crystal, case, method, final-state length of the newly formed C–H bond [Å], final-state length of the newly formed Si–Cl bond [Å]
Si(100)-(2×1):H with one H per dimer atom, "etch step (*Si)2(*SiH)CH + HCl(g) → (*Si)2CH2 + *SiHCl (HCl breaking the C-Si dimer bond; C in place of the reacting Si atom), A_cell = 1.18 nm²", r2SCAN+rVV10, 1.10, 2.08